DFT results

## O vacancy with added N near the amorphous HfO₂/amorphous In₂O₃ interface, at a depth of 1.0 Å in amorphous HfO₂ from interface 1
DFT-HSE06 results
remark: one site in one model; the defect moves or rebonds away from this site; includes a wider rearrangement of the stack; this method missed its lab check
(+5/+4) charge transition level above the a-In₂O₃ VBM: 1.28 eV
(+4/+2) charge transition level above the a-In₂O₃ VBM: 1.70 eV